Calculated properties

Within r²SCAN+D3(BJ)-ATM, tetragonal strontium calcium titanium oxide SrCaTi2O6 (#121) (remark: doubtful: the cell and its end members may not have kept one structure) is found to have a mixing energy relative to SrTiO3 and CaTiO3 in the I4/mcm structure of 7.923 meV atom⁻¹.